First-principles data

Task: estimate the PBEsol result for cubic NiCu4Sn (F-43m).
Answer: density of states within about 0.2 eV of the Fermi level 0.583 states/eV per atom